First-principles data

compound & space group & case & method & remark & result \\
\hline
GeBiSb$_3$S$_7$ & P3m1 & - & rev-vdW-DF2 & - & density ρ 5.038 g/cm3; mean nearest-neighbour distance 2.719 Å; a 3.922 Å; c lattice constant 21.56 Å; mean radius of the first coordination shell around the sulfur site 2.790 Å \\
delafossite CuInO$_2$ & R$\bar{3}$m & +1.6% biaxial strain in the (11-20) plane & PBEsol+D3(BJ) & doubtful & mean biaxial stress (tension positive) 4.337 GPa \\
TiSn2GeS4Se4 & C2, monoclinic & - & DFT-PBEsol & - & average volume per atom 26.9 Å3/atom \\
Ti3MoSi4 & Pmmm & - & DFT-PBE & - & average DOS within approximately ±0.2 eV of the Fermi level 0.599 states/eV per atom \\